Crystal; System; Theory; Remark; Open-circuit LA velocity along c, v_L^D [km s⁻¹]
wz-AlN:Be,Hf with 4.17% Be and 4.17% Hf as percentages of all cation sites; no applied stress, one SQS realization with cell contents Al44Be2Hf2N48; PBEsol; -; 9.86
wz-AlN:Zn,Si with 8.33% Zn and 8.33% Si as percentages of all cation sites; (0001) growth plane, -2% biaxial strain, disorder represented by a single quasi-random Al40Zn4Si4N48 supercell; r2SCAN+rVV10; not checked against measurements; 11.12
wurtzite Al0.83Sc0.17N with 4.17% Y on the cation sublattice; no applied stress, one SQS realization with cell contents Al38Sc8Y2N48; HSE06; -; 9.49
wurtzite AlN with 16.7% B on the cation sublattice; (0001) growth plane, 0% biaxial strain, disorder represented by a single quasi-random Al40B8N48 supercell; PBEsol; not checked against measurements; 11.00
wurtzite ZnO with Be on 41.7% of the cation sites; stress-free, one quasi-random Zn28Be20O48 cell; PBEsol; not checked against measurements; 7.44
wurtzite AlN with 33.3% In on the cation sublattice; (0001) growth plane, -2% biaxial strain, disorder represented by a single quasi-random Al32In16N48 supercell; r2SCAN+rVV10; not checked against measurements; 8.79
wz-Al0.75Sc0.25N:Zn,Hf with 2.08% Zn and 2.08% Hf as percentages of all cation sites; no applied stress, one SQS realization with cell contents Al34Sc12HfZnN48; LDA; -; 8.71
wurtzite ZnO with Be on 25% of the cation sites; (0001) film at -1% biaxial strain, one quasi-random Zn36Be12O48 cell; r2SCAN+rVV10; not checked against measurements; 7.08
wurtzite GaN with Y on 16.7% of the cation sites; (0001) film at -2% biaxial strain, one quasi-random Ga40Y8N48 cell; r2SCAN; not checked against measurements; 7.35
wz-BeO; fully relaxed cell; r2SCAN; not checked against measurements; 12.87
Se-doped wurtzite Zn0.67Mg0.33O (8.33% anion substitution); no applied stress, one SQS realization with cell contents Zn32Mg16O44Se4; r2SCAN; not checked against measurements; 6.59
wurtzite AlN with Zn on 16.7% of the cation sites and Ti on 16.7% of the cation sites; (0001) film at -2% biaxial strain, one quasi-random Al32Zn8Ti8N48 cell; r2SCAN; not checked against measurements; 9.58
wurtzite AlN with 4.17% La on the cation sublattice; no applied stress, one SQS realization with cell contents Al46La2N48; HSE06; -; 10.41
wurtzite AlN with Sc on 25% of the cation sites, with the dopants filling whole columns along c; stress-free, Al36Sc12N48 cell; r2SCAN+rVV10; -; 9.56
wurtzite Ga0.75Sc0.25N with 4.17% Y on the cation sublattice; no applied stress, one SQS realization with cell contents Ga34Sc12Y2N48; PBEsol; not checked against measurements; 6.93
wz-GaN:Zn,Hf with 16.7% Zn and 16.7% Hf as percentages of all cation sites; (0001) growth plane, +2% biaxial strain, disorder represented by a single quasi-random Ga32Zn8Hf8N48 supercell; r2SCAN+rVV10; not checked against measurements; 6.28
wurtzite AlN with 4.17% Sc on the cation sublattice; no applied stress, one SQS realization with cell contents Al46Sc2N48; LDA; -; 10.63
wz-AlN:Ca,Sn with 12.5% Ca and 12.5% Sn as percentages of all cation sites; no applied stress, one SQS realization with cell contents Al36Ca6Sn6N48; r2SCAN+rVV10; -; 8.99
wurtzite AlN with 8.33% B on the cation sublattice; (0001) growth plane, -2% biaxial strain, disorder represented by a single quasi-random Al44B4N48 supercell; PBEsol; not checked against measurements; 11.34
w-AlN with Zn at 6.25% of the metal sites and charge-balancing vacancies at 2.08% of the N sites; no applied stress, one SQS realization with cell contents Al45Zn3N47; HSE06; -; 10.55
wurtzite AlN with Mg on 16.7% of the cation sites and Ti on 16.7% of the cation sites; stress-free, one quasi-random Al32Mg8Ti8N48 cell; r2SCAN+rVV10; -; 9.40
wurtzite AlN with Ca on 8.33% of the cation sites and Si on 8.33% of the cation sites; (0001) film at 0% biaxial strain, one quasi-random Al40Ca4Si4N48 cell; PBEsol; not checked against measurements; 10.16
w-AlN with Mg at 18.8% of the metal sites and charge-balancing vacancies at 6.25% of the N sites; no applied stress, one SQS realization with cell contents Al39Mg9N45; PBEsol; -; 9.38
wz-Al0.67Sc0.33N:Ca,Si with 4.17% Ca and 4.17% Si as percentages of all cation sites; no applied stress, one SQS realization with cell contents Al28Sc16Si2Ca2N48; LDA; -; 8.45
wurtzite GaN with Zn on 8.33% of the cation sites and Ge on 8.33% of the cation sites; stress-free, one quasi-random Ga40Zn4Ge4N48 cell; PBEsol; not checked against measurements; 7.81
wurtzite Al0.75Sc0.25N with 4.17% Gd on the cation sublattice; no applied stress, one SQS realization with cell contents Al34Sc12Gd2N48; LDA; -; 8.59
wurtzite AlN with Ca on 16.7% of the cation sites and Hf on 16.7% of the cation sites; (0001) film at +2% biaxial strain, one quasi-random Al32Ca8Hf8N48 cell; r2SCAN; not checked against measurements; 7.04
wz-GaN:Zn,Zr with 16.7% Zn and 16.7% Zr as percentages of all cation sites; (0001) growth plane, +2% biaxial strain, disorder represented by a single quasi-random Ga32Zn8Zr8N48 supercell; r2SCAN; not checked against measurements; 6.76
wz-GaN:Mg,Nb with 4.17% Mg and 2.08% Nb as percentages of all cation sites; no applied stress, one SQS realization with cell contents Ga45Mg2NbN48; HSE06; not checked against measurements; 8.01
wurtzite GaN with Ti on 18.8% of the cation sites and compensating vacancies on 6.25% of the cation sites; stress-free, one quasi-random Ga36Ti9N48 cell; r2SCAN; not checked against measurements; 7.51
wurtzite AlN with 8.33% Gd on the cation sublattice; (0001) growth plane, +1% biaxial strain, disorder represented by a single quasi-random Al44Gd4N48 supercell; r2SCAN+rVV10; not checked against measurements; 9.46
wurtzite Al0.75Sc0.25N with 16.7% La on the cation sublattice; no applied stress, one SQS realization with cell contents Al28Sc12La8N48; HSE06; -; 7.62